DFT results

According to DFT (PBE), the (11-20) ZrMoN2 surface (P-6m2) (5.9 Å film) (remark: doubtful: it includes the strain energy of another functional's geometry) has a surface energy σ of 2.09 J m⁻².
At the SevenNet-0 (machine-learned potential) level, the (10-10) surface of 2H-GaCuO2 (P63/mmc) (13.1 Å film) shows a surface energy σ of 0.59 J m⁻².
According to AM05, the (11-20) surface of Ge3SSeTe (P3m1) (4.0 Å film) (remark: doubtful: it includes the strain energy of another functional's geometry) has a surface energy σ of 0.18 J m⁻².
According to PET-MAD-S 1.6 (machine-learned potential), the (001) surface of ZrB12 (Fm-3m) (7.4 Å film) has a surface energy σ of 3.74 J m⁻².
According to DFT (PBEsol), the (0 1 0) monoclinic HfO2 surface (P2_1/c) (10.3 Å film) has a surface energy σ of 2.73 J m⁻².
At the DFT (PBEsol) level, the (1 1 0) zircon-type ZrSiO4 surface (4.7 Å film) shows a surface energy σ of 1.29 J m⁻².
According to DFT (PBE), the (0 0 1) α-PbO2-type GeO2 surface (7.2 Å film) (remark: doubtful: it includes the strain energy of another functional's geometry) has a surface energy σ of 1.20 J m⁻².
According to DFT (PBEsol), the (1 0 0) Au3CuSn4 surface (C2/m) (16.1 Å film) has a surface energy σ of 1.03 J m⁻².
According to DFT (PBE), the (1 1 0) facet of wilkmanite (Ni3Se4) (C2/m) (6.9 Å film) has a surface energy σ of 0.37 J m⁻².
According to DFT (PBE), the (11-20) surface of Ca2N (R-3m) (3.6 Å film) has a surface energy σ of 0.80 J m⁻².
According to r2SCAN meta-GGA, the (110) surface of zinc-blende CdTe (F-43m) (13.8 Å film) (remark: doubtful: it includes the strain energy of another functional's geometry) has a surface energy σ of 0.26 J m⁻².
According to MACE-MPA-0 (machine-learned potential), the (001) surface of Pd2GeSi (P21/m) (6.3 Å film) has a surface energy σ of 1.02 J m⁻².